According to r2SCAN meta-GGA, the 193Ir Mössbauer spectrum of CaMgIr2Ga2 (P-3m1) has a chemical isomer shift of Ir relative to iridium metal of 0.23 mm/s.